{"compound": "one Al atom on free-standing monolayer GaS with one S vacancy in the upper face", "method": "rev-vdW-DF2 on r²SCAN+rVV10 geometries", "remark": "the same calculation in r2SCAN+rVV10 missed its lab check", "transition-state energy for penetration relative to the free atom [eV]": -0.22, "energy difference between the penetration transition state and an adatom on the pristine sheet, positive if the transition state is higher [eV]": 0.78}
{"compound": "densified non-crystalline SiO₂", "system": "one N2 molecule, most stable site in a single supercell, center 2.83 Å from the nearest unperturbed host atom, shortest guest–host distance d(N–O) = 2.70 Å", "method": "rev-vdW-DF2 on r²SCAN+rVV10 geometries", "remark": "not checked against measurements; the glass is a bond-switching model", "ΔE_sol (free gas → dissolved state, negative if exothermic) [eV]": 0.12}
{"compound": "bare buckled-dimer Si(100), p(2×2) cell, following hydrogen adsorption to 5.1 × 10¹⁴ cm⁻²", "system": "reaction 1/2 H2(g) → H(surface), surface unit cell of 1.18 nm²", "method": "rev-vdW-DF2//r²SCAN+rVV10", "remark": "r2SCAN+rVV10 missed its lab check on metals", "avg. reaction energy, zero to current coverage [eV]": -0.93, "average reaction energy from 3.4 per nm² to this coverage [eV]": -0.95}
{"compound": "monoclinic HfO2", "space_group": "P21/c", "system": "Mg on Hf's site, net spin 1 μB at charge +1 and 0 μB at charge 0", "method": "DD-r²SCAN", "remark": "the same atoms are lower as another defect; the host also self-traps holes; such values missed their lab check", "vertical optical ionization energy, hole to the valence band, initial charge state +1 [eV]": 2.70}
{"compound": "In_Sn in free-standing monolayer 1T-SnS₂", "method": "r²SCAN+rVV10", "ground-state charge for electron chemical potential at midgap [e]": -1}
{"compound": "bare Cu(111) surface", "system": "reaction [C6H5S]* + Ru(tmm)(CO)3 → [C6H5S]Ru(tmm)(CO)2* + CO (Ru(tmm)(CO)3 = tricarbonyl(trimethylenemethane)ruthenium) at a full inhibitor layer of benzenethiol (bound by PhSH → C6H5S* + ½ H2; 5.4 per nm²), less one molecule per cell,, 1.48 nm² surface unit cell", "method": "optB88-vdW//r²SCAN+rVV10", "remark": "not checked against measurements; a lower path may exist; from a constrained structure, not a true saddle", "saddle-point energy relative to the isolated reactants [eV]": 4.26, "energy barrier with respect to the adsorbed state [eV]": 4.81}
{"compound": "antipolar orthorhombic (Pbca) Hf0.5Zr0.5O2 with Ge on 6.25% of the cation sites", "system": "stress-free, one quasi-random Hf15Zr15Ge2O64 cell", "method": "r²SCAN+rVV10", "remark": "not checked against measurements", "energy relative to the polar orthorhombic Pca2_1 phase [meV per formula unit]": 8.2}
{"compound": "monoclinic (P21/c) HfO2 with La on 6.25% of the cation sites and Ta on 6.25% of the cation sites", "system": "clamped to the polar phase's (001) plane at -2% biaxial strain, in its own lowest orientation, one quasi-random Hf28La2Ta2O64 cell", "method": "r²SCAN+rVV10", "density [g/cc]": 10.166, "effective frequency of the polar phonons [cm⁻¹]": 339}
{"compound": "the gas-phase reaction HfCp2Cl2 + H2O → HfCpCl2(OH) + CpH", "method": "PBE0-D3(BJ)", "remark": "not checked against measurements", "reaction enthalpy at 298 K [kJ mol⁻¹]": 14.7, "entropy of reaction, ΔS_rxn (T = 298 K, P = 1 bar) [J/(mol K)]": 59}
{"compound": "the gas-phase dissociative ionization e⁻ + OsCl3 → OsCl2 + Cl⁺ + 2 e⁻", "method": "PBE0-D3(BJ)//ωB97X-D3(BJ)", "remark": "not checked against measurements", "thermodynamic threshold (T = 0 K) [eV]": 16.22}
{"compound": "gaseous SnMe3(OAc)", "method": "PBE0-D3(BJ)", "total dipole moment [D]": 1.53, "HOMO energy, E_HOMO [eV]": -7.56, "calculated ε_LUMO − ε_HOMO [eV]": 7.14, "E_ZPE [kJ mol⁻¹]": 418.4, "standard absolute molar entropy, 298 K [J/(mol K)]": 483, "strongest infrared absorption peak, harmonic wavenumber [cm⁻¹]": 1412}
{"compound": "zinc blende GaN with Mg on 25% of the cation sites and Hf on 25% of the cation sites", "system": "stress-free, one quasi-random Ga24Mg12Hf12N48 cell", "method": "DFT (PBEsol)", "remark": "not checked against measurements", "cell length a [angstrom]": 4.658}